[DFT-r2SCAN] monoclinic SnSTe in C2, neutral S monovacancy (site 2 of 2), supercell size: 24 atoms: avg. 1NN radial relaxation around the defect (+ outward, − inward) = 0.113 Å, max. displacement of host atoms = 1.264 Å
[DFT-HSE06] Mg2Zn5STe6 in R3m, neutral Zn-on-Mg antisite (next to 1 S and 3 Te), 42-atom cell: avg. 1NN radial relaxation around the defect (+ outward, − inward) = -0.089 Å, max. displacement of host atoms = 0.110 Å
[DFT-r2SCAN] tetragonal In₁₂La₃Mg in P4/mmm, neutral In monovacancy (site 4 of 5), supercell size: 32 atoms: avg. 1NN radial relaxation around the defect (+ outward, − inward) = -0.049 Å, max. displacement of host atoms = 0.218 Å
[DFT-r2SCAN] orthorhombic MoW₆Ta₅ in Immm, neutral Ta antisite on the W site (next to 1 Mo and 7 Ta), supercell size: 24 atoms: avg. 1NN radial relaxation around the defect (+ outward, − inward) = 0.025 Å, max. displacement of host atoms = 0.030 Å
[DFT-r2SCAN] monoclinic ordered In₀.₅Ga₀.₅P₀.₁₂₅Sb₀.₈₇₅ in Pm, neutral P antisite on the Sb site (site 4 of 7), supercell size: 32 atoms: avg. 1NN radial relaxation around the defect (+ outward, − inward) = -0.214 Å, max. displacement of host atoms = 0.245 Å
[DFT-PBEsol] monoclinic ordered Ga₀.₁₂₅Al₀.₈₇₅P₀.₃₇₅As₀.₆₂₅ in Pm, neutral Al monovacancy (site 7 of 7), supercell size: 32 atoms: avg. 1NN radial relaxation around the defect (+ outward, − inward) = -0.207 Å, max. displacement of host atoms = 0.299 Å
[DFT-r2SCAN] orthorhombic Ga₇P₃As₄ in Imm2, neutral As monovacancy (site 2 of 4), supercell size: 28 atoms: avg. 1NN radial relaxation around the defect (+ outward, − inward) = -0.187 Å, max. displacement of host atoms = 0.904 Å
[DFT-r2SCAN] monoclinic Cd₃Mg₃S₂Se₄ in Cm, neutral S antisite on the Se site (site 2 of 4), supercell size: 36 atoms: avg. 1NN radial relaxation around the defect (+ outward, − inward) = -0.087 Å, max. displacement of host atoms = 0.113 Å
[DFT-r2SCAN] rhombohedral ordered Cd₀.₂₅Zn₀.₇₅Se₀.₇₅Te₀.₂₅ in R3m, neutral Zn antisite on the Te site, supercell size: 32 atoms: avg. 1NN radial relaxation around the defect (+ outward, − inward) = -0.125 Å, max. displacement of host atoms = 0.274 Å
[r²SCAN+D3(BJ)] trigonal SnHfS₂Te₂ in P3m1, neutral Te monovacancy (site 2 of 4), supercell size: 36 atoms: avg. 1NN radial relaxation around the defect (+ outward, − inward) = 0.275 Å, max. displacement of host atoms = 0.297 Å
[DFT-r2SCAN] tetragonal ordered CsSrAs₀.₅Sb₀.₅ in P4mm, neutral Cs monovacancy (9-fold site), supercell size: 24 atoms (remark: doubtful: a label or description may not fit the structure that was computed): avg. 1NN radial relaxation around the defect (+ outward, − inward) = -0.040 Å
[DFT-r2SCAN] orthorhombic ordered Cd₀.₂₅Hg₀.₂₅Zn₀.₅Te in Pmm2, neutral Zn monovacancy, supercell size: 32 atoms: avg. 1NN radial relaxation around the defect (+ outward, − inward) = -0.137 Å, max. displacement of host atoms = 0.166 Å
[DFT-r2SCAN] YbRu2Si2 in I4/mmm, neutral Ru vacancy, 25-atom cell: avg. 1NN radial relaxation around the defect (+ outward, − inward) = -0.023 Å, max. displacement of host atoms = 0.052 Å
[DFT-r2SCAN] BaV2F6 in P-31m, neutral F vacancy, 27-atom cell (remark: not the ground state): avg. 1NN radial relaxation around the defect (+ outward, − inward) = -0.105 Å, max. displacement of host atoms = 0.130 Å
[r²SCAN+D3(BJ)] monoclinic Pt₂TaSSe₅ in Cm, neutral Ta monovacancy, supercell size: 36 atoms: avg. 1NN radial relaxation around the defect (+ outward, − inward) = -0.001 Å, max. displacement of host atoms = 0.338 Å
[DFT-r2SCAN] tetragonal Ag₂Mg₄Ca in P4₂/mnm, neutral Ca monovacancy, supercell size: 28 atoms: avg. 1NN radial relaxation around the defect (+ outward, − inward) = 0.027 Å, max. displacement of host atoms = 0.117 Å
[DFT-r2SCAN] tetragonal GaPt₆Ta in P4/mmm, neutral Ta antisite on the Ga site, supercell size: 32 atoms: avg. 1NN radial relaxation around the defect (+ outward, − inward) = -0.027 Å, max. displacement of host atoms = 0.029 Å
[DFT-r2SCAN] cubic GaRh₇ in Fm3̄m, neutral Rh monovacancy (next to 12 Rh), supercell size: 32 atoms: avg. 1NN radial relaxation around the defect (+ outward, − inward) = -0.007 Å, max. displacement of host atoms = 0.008 Å
[DFT-r2SCAN] orthorhombic ordered Cd₀.₂₅Zn₀.₇₅Se in Pmm2, neutral Se monovacancy (next to 1 Cd and 3 Zn), supercell size: 32 atoms: avg. 1NN radial relaxation around the defect (+ outward, − inward) = -0.137 Å, max. displacement of host atoms = 0.975 Å
[DFT-r2SCAN] Pd6CuGa in P4/mmm, neutral Cu-on-Pd antisite (site 1 of 2), 32-atom cell: avg. 1NN radial relaxation around the defect (+ outward, − inward) = -0.032 Å, max. displacement of host atoms = 0.058 Å
[DFT-r2SCAN] tetragonal CuPt₂Mo₄Nb in P4̄m2, neutral Nb monovacancy, supercell size: 32 atoms: avg. 1NN radial relaxation around the defect (+ outward, − inward) = -0.027 Å, max. displacement of host atoms = 0.200 Å
[DFT-r2SCAN] tetragonal AlPt₅Hf in P4/mmm, neutral Hf antisite on the Al site, supercell size: 28 atoms: avg. 1NN radial relaxation around the defect (+ outward, − inward) = 0.078 Å, max. displacement of host atoms = 0.078 Å
[DFT-r2SCAN] tetragonal InSc₂Y₃N₆ in P4mm, neutral Sc antisite on the Y site (site 1 of 3), supercell size: 48 atoms: avg. 1NN radial relaxation around the defect (+ outward, − inward) = -0.063 Å, max. displacement of host atoms = 0.103 Å
[DFT-r2SCAN] orthorhombic BiAg₁₄Au in Amm2, neutral Ag monovacancy (site 2 of 7), supercell size: 32 atoms: avg. 1NN radial relaxation around the defect (+ outward, − inward) = -0.028 Å, max. displacement of host atoms = 0.055 Å